{"formula": "cyclo[C(CHCH2)CHCHCHCH]* -> cyclo[C(CHCH)CHCHCHCH]* + H* on Al-terminated RuAl(100)", "xc": "harmonic transition-state theory on RPBE//rev-vdW-DF2", "lg(k_fwd/s⁻¹) at 200 °C": -0.9, "lg(k_fwd/s⁻¹) at 300 °C": 1.6, "lg(k_fwd/s⁻¹) at 400 °C": 3.4, "log10 of the reverse rate constant in s⁻¹ at 300 °C, per site at unit coverages": 5.4}
{"formula": "dissociation of adsorbed SiI2CH3 into adsorbed CH3 and SiI2 on the Si-terminated Mo3Si(110) surface", "xc": "harmonic transition-state theory on RPBE//rev-vdW-DF2", "lg(k_fwd/s⁻¹) at 200 °C": -1.8, "lg(k_fwd/s⁻¹) at 300 °C": 0.8, "lg(k_fwd/s⁻¹) at 400 °C": 2.5, "log10 of the reverse rate constant in s⁻¹ at 300 °C, per site at unit coverages": 3.5}
{"formula": "elementary step *SiH2N(C(CH3)(NCH(CH3)2))(CH(CH3)2) → *SiH2 + *iPr-amd on the Si termination of CoSi2(111)", "case": "iPr-amd: N,N'-diisopropylacetamidinate", "xc": "harmonic transition-state theory on RPBE//rev-vdW-DF2", "lg(k_fwd/s⁻¹) at 200 °C": 1.9, "lg(k_fwd/s⁻¹) at 300 °C": 3.9, "lg(k_fwd/s⁻¹) at 400 °C": 5.2, "log10 of the reverse rate constant in s⁻¹ at 300 °C, per site at unit coverages": 6.7}
{"formula": "surface step CH3C(CH)O* + O* → CH3C(C)O* + OH* on the (110) face of molybdenum", "xc": "harmonic transition-state theory on r2SCAN+rVV10//rev-vdW-DF2", "remark": "the same calculation in rev-vdW-DF2 missed its lab check on barriers", "log10 of the forward reaction rate per site in s⁻¹ at unit coverages and 200 °C": -0.1, "log10 of the forward reaction rate per site in s⁻¹ at unit coverages and 300 °C": 2.2, "log10 of the forward reaction rate per site in s⁻¹ at unit coverages and 400 °C": 3.8, "log10 of the reverse rate constant in s⁻¹ at 300 °C, per site at unit coverages": 9.3}
{"formula": "surface reaction CCHCHC_ads → CCHCC_ads + H_ads on single-crystal Rh(211)", "xc": "harmonic transition-state theory on r2SCAN+rVV10//rev-vdW-DF2", "remark": "the same calculation in rev-vdW-DF2 missed its lab check on barriers; the slab's lower magnetic state isn't used", "lg(k_fwd/s⁻¹) at 200 °C": 2.5, "lg(k_fwd/s⁻¹) at 300 °C": 4.5, "lg(k_fwd/s⁻¹) at 400 °C": 5.9, "log10 of the reverse rate constant in s⁻¹ at 300 °C, per site at unit coverages": 7.3}
{"formula": "surface reaction CH3NH_ads → CH2NH_ads + H_ads on single-crystal W(110)", "xc": "harmonic transition-state theory on rev-vdW-DF2", "remark": "this method missed its lab check on barriers", "lg(k_fwd/s⁻¹) at 200 °C": 7.3, "lg(k_fwd/s⁻¹) at 300 °C": 8.2, "lg(k_fwd/s⁻¹) at 400 °C": 8.8, "log10 of the reverse rate constant in s⁻¹ at 300 °C, per site at unit coverages": 1.3}
{"formula": "Rh(CO)* → Rh* + CO* step on aluminum/rhodium-terminated RhAl(110)", "xc": "harmonic transition-state theory on optB88-vdW//rev-vdW-DF2", "remark": "the same calculation in rev-vdW-DF2 missed its lab check on barriers", "lg(k_fwd/s⁻¹) at 200 °C": 7.7, "lg(k_fwd/s⁻¹) at 300 °C": 8.5, "lg(k_fwd/s⁻¹) at 400 °C": 9.1, "log10 of the reverse rate constant in s⁻¹ at 300 °C, per site at unit coverages": 10.1}
{"formula": "surface reaction CH2CH(CH2)O_ads → CH2CHCH2_ads + O_ads on single-crystal Ir(211)", "xc": "harmonic transition-state theory on RPBE//rev-vdW-DF2", "lg(k_fwd/s⁻¹) at 200 °C": 5.2, "lg(k_fwd/s⁻¹) at 300 °C": 6.6, "lg(k_fwd/s⁻¹) at 400 °C": 7.7, "log10 of the reverse rate constant in s⁻¹ at 300 °C, per site at unit coverages": -8.4}
{"formula": "PF2(a) → PF(a) + F(a) on the Si-terminated (112) face of the tetragonal polymorph of MoSi2", "xc": "harmonic transition-state theory on RPBE//rev-vdW-DF2", "lg(k_fwd/s⁻¹) at 200 °C": 3.3, "lg(k_fwd/s⁻¹) at 300 °C": 4.9, "lg(k_fwd/s⁻¹) at 400 °C": 6.0, "log10 of the reverse rate constant in s⁻¹ at 300 °C, per site at unit coverages": -6.3}
{"formula": "rearrangement of the cyclic adsorbate CCHCHCHCH to adsorbed CHCHCHCCH on the silicon-terminated (011) facet of IrSi in the b < a < c setting", "xc": "harmonic transition-state theory on r2SCAN+rVV10//rev-vdW-DF2", "remark": "the same calculation in rev-vdW-DF2 missed its lab check on barriers; the barrier may be too low, as DFT didn't follow the whole path", "lg(k_fwd/s⁻¹) at 200 °C": 1.8, "lg(k_fwd/s⁻¹) at 300 °C": 3.7, "lg(k_fwd/s⁻¹) at 400 °C": 5.1, "log10 k_r (s⁻¹) for the reverse reaction at 300 °C": 5.4}
{"formula": "surface step CH3CO* + O* → CH2CO* + OH* on the (0001) face of cobalt", "xc": "harmonic transition-state theory on r2SCAN+rVV10//rev-vdW-DF2", "remark": "the same calculation in rev-vdW-DF2 missed its lab check on barriers", "log10 of the forward reaction rate per site in s⁻¹ at unit coverages and 200 °C": 3.4, "log10 of the forward reaction rate per site in s⁻¹ at unit coverages and 300 °C": 5.0, "log10 of the forward reaction rate per site in s⁻¹ at unit coverages and 400 °C": 6.2, "log10 of the reverse rate constant in s⁻¹ at 300 °C, per site at unit coverages": 7.6}
{"formula": "the reaction AlH(CH3)2* + TaBr5* → AlH(CH3)2Br* + TaBr4* on Al-terminated Al3Ta(110)", "xc": "harmonic transition-state theory on optB88-vdW//rev-vdW-DF2", "remark": "the same calculation in rev-vdW-DF2 missed its lab check on barriers; further bonds break past the saddle", "log10 of the forward reaction rate per site in s⁻¹ at unit coverages and 200 °C": 10.2, "log10 of the forward reaction rate per site in s⁻¹ at unit coverages and 300 °C": 10.6, "log10 of the forward reaction rate per site in s⁻¹ at unit coverages and 400 °C": 10.9, "log10 of the reverse rate constant in s⁻¹ at 300 °C, per site at unit coverages": 0.4}